Computed values

* monoclinic Ge4 Mo1 Ru1 (010) surface (P21/m, no. 11), 5.2 Å thick layer: DFT-r2SCAN mean distance to the nearest neighbour 2.526 Å, distance between the film's outermost nuclei 3.830 Å, shortest distance between two atoms 2.454 Å
* monoclinic Al1 Au3 In1 (P21/m, no. 11): DFT-PBEsol volume 19 Å³ per atom